As substituting for O (site 1 of 4) in La2TaNbO8 (space group C2) (1 in 16) was studied in HSE06 (remark: doubtful: it includes the strain energy of another functional's geometry), where its energy of substitution equals 7.2 eV.

A neutral vanadium-on-Si antisite in Si2VZr2 (space group P4/mbm, #127) (cell size N_atoms = 30) was studied in r²SCAN, where its electronic DOS in a window of about ±0.4 eV centered on the Fermi energy equals 0.717 states/eV per atom.

Within HSE06, In2K4O7PSc2 (space group Cm, #8) (near configuration) is found to have a lattice constant a of 12.08 Å, a b of 13.42 Å, a cell length c of 7.189 Å and a minimum distance between the two phosphorus atoms of 2.464 Å.

Within PET-MAD-S 1.6 (machine-learned potential), PdSnS (space group Pca21) is found to have an atomic volume of 20 Å3/atom.

A neutral Ga monovacancy (V_Ga) (site 5 of 6) in AsGa6N5 (space group Cm, #8) (24-atom cell, μi = μi(pure element)) was studied in r²SCAN (remark: doubtful: a label or description may not fit the structure that was computed), where its E_form equals 2.8 eV.

A neutral Se vacancy in Sn4S3SeTe4 (space group Cm) (48-atom cell) was studied in optB88-vdW, where its electronic DOS in a window of about ±0.4 eV centered on the Fermi energy equals 0.335 states/eV per atom.

Within PET-OMat-S (machine-learned potential), MnNb8(100) (space group I4/mmm, #139) (9.7 Å slab) is found to have an E_surf of 2.2 J m⁻².

BaInSr(110) (space group F-43m, #216) (11.5 Å slab) was studied in HSE06, where its electronic DOS in a window of about ±0.2 eV centered on the Fermi energy equals 1.328 states/eV per atom.

Within PBEsol, HfIrSn(110) (space group F-43m, #216) (11.1 Å slab) is found to have an electronic DOS in a window of about ±0.2 eV centered on the Fermi energy of 0.903 states/eV per atom.

A two-dimensional crystal of Te4V (space group P4/nbm, #125) (1L) was studied in LDA, where its electronic DOS in a window of about ±0.2 eV centered on the Fermi energy equals 0.264 states/eV per atom and its largest local spin magnetic moment μ_spin equals 1.733 μB.

Within r²SCAN, a neutral Te monovacancy (V_Te) in BiPt2Te3 (space group P-3m1, #164) (cell size N_atoms = 36) is found to have an average displacement of first-nearest-neighbor atoms away from the defect site of 0.091 Å and a maximum host-atom displacement of 0.173 Å.

A neutral Zn interstitial in Ti3Ir2Zn3 (space group P-62m) (24-atom cell) was studied in mBEEF, where its electronic DOS in a window of about ±0.4 eV centered on the Fermi energy equals 0.538 states/eV per atom.